- orthorhombic Nb2Cu in Fmmm: DFT (PBEsol) DOS within ~0.2 eV of EF 0.673 states/eV per atom, average vF 4.837 10⁵ m/s
- orthorhombic B5N3As2 in Imm2: mBEEF DOS within ~0.2 eV of EF 0.021 states/eV per atom
- tetragonal Fe2CoPtNi2 in P4mm, (110) biaxial strain, ε∥ = -2.4%, ε⊥ = 0: mTASK DOS within ~0.2 eV of EF 0.736 states/eV per atom, near-EF spin polarization -65.48 %, highest spin magnetic moment among all atomic sites 3.154 Bohr magnetons
- hexagonal LiBC in P-6m2: MN15-L DOS within ~0.2 eV of EF 0.038 states/eV per atom
- ZrTaSi in P4/nmm: HISS (remark: doubtful) DOS within ~0.2 eV of EF 0.286 states/eV per atom
- orthorhombic PbSi3CGe3 in Amm2, +2.25% (010) biaxial strain: DFT (LDA) DOS within ~0.2 eV of EF 0.285 states/eV per atom, elastic strain energy 4.208 meV atom⁻¹, average of the two in-plane principal stresses (tension taken as positive) 1.679 GPa
- rhombohedral Hf3S2SeTe3 in R3, -3% (0001) biaxial strain: r²SCAN+rVV10 DOS within ~0.2 eV of EF 0.224 states/eV per atom
- trigonal PtPd2 in P-3m1: DFT (r2SCAN) DOS within ~0.2 eV of EF 1.883 states/eV per atom, average vF 3.062 10⁵ m/s, free-carrier plasma energy averaged over all directions 7.195 eV, Drude plasma frequency for light polarized in the basal plane 7.322 eV, c-axis Drude plasma frequency 6.933 eV, direction-averaged ρλ 4.876 10⁻¹⁶ Ω m²
- tetragonal MgNb2Rh3 in P4/mmm: DFT (LDA) (remark: doubtful: the average over energy may be far from the value at the Fermi level itself, and can even change the other way) DOS within ~0.2 eV of EF 0.887 states/eV per atom
- orthorhombic Pd4Si in Cmmm: DFT (PBEsol) DOS within ~0.2 eV of EF 0.438 states/eV per atom, Voigt–Reuss–Hill shear modulus 60.85 GPa, isotropic Young's modulus in the Voigt–Reuss–Hill (VRH) scheme 164.8 GPa, free-carrier plasma energy averaged over all directions 5.294 eV, direction-averaged ρλ 11.54 10⁻¹⁶ Ω m², isotropic Poisson ratio (VRH) 0.354 [lab value: Pd4Si (amorphous): shear modulus = 35.5 GPa (293 K), Young's modulus = 87.9 GPa (298 K, pulse-echo), Poisson's ratio = 0.4]
- hexagonal SrRhAs in P6_3/mmc: hybrid DFT (HSE06) DOS within ~0.2 eV of EF 0.768 states/eV per atom
- WNbCN in Pmma: r²SCAN+rVV10 DOS within ~0.2 eV of EF 0.201 states/eV per atom